DFT results

Ge$_{7}$S$_{5}$Se$_{2}$ (R$\bar{3}$m, rhombohedral); DFT-r2SCAN; volume 20.3 Å³ per atom
Cs$_{2}$SeF$_{4}$Cl$_{2}$ (I4/m, tetragonal); DFT-r2SCAN (remark: doubtful); mean electron mass 2.05 electron masses